First-principles data

| Compound | Symmetry | System | Method | Remark | Result |
|---|---|---|---|---|---|
| NbSeTe | - | freestanding sheet, 2L, θ = 180°, Se atop Te | SCAN | doubtful | vacuum work function 5.05 eV |
| Mg$_{2}$LiAu | R$\bar{3}$m | SL with (m, n) = (4, 4) | GGA-PBEsol | - | ρ 5.822 g/cm³; mean NN distance 2.783 Å; a 4.649 Å; length of lattice vector c 46.18 Å; average distance d$_{avg}$ from Li to the 8 nearest atoms 2.893 Å; average distance d$_{avg}$ from Au to the 8 nearest atoms 2.831 Å |
| PdPt | P4/mmm | SL with (m, n) = (3, 3) | GGA-PBEsol | doubtful | N(E) within ~0.4 eV of E$_{F}$ 1.546 states/eV per atom |
| Cd4S2TeSe | Pm | 1 + 1 superlattice | GGA-PBEsol | - | ρ 5.368 g/cm³; mean NN distance 2.575 Å; a 7.011 Å; lattice constant b 4.287 Å; length of lattice vector c 7.413 Å; interaxial angle β in the conventional cell 90.02 degrees |
| Hf$_{2}$N$_{2}$IBr | - | freestanding sheet, 2L, parallel, top-layer I over bottom-layer Br | PBE+D3(BJ) | doubtful | ionisation energy 5.32 eV |
| SiSSe | - | sheet | DFT-LDA | doubtful | electron affinity 5.48 eV |
| ordered Sn$_{0.25}$Si$_{0.375}$Ge$_{0.375}$ | Pm | SL with (m, n) = (1, 1) | SevenNet-l3i5 (machine-learned potential) | - | volume per atom 25.2 Å³/atom |
| AlBNP | P3m1 | - | MACE-MPA-0 (machine-learned potential) | - | volume per atom 11.7 Å³/atom |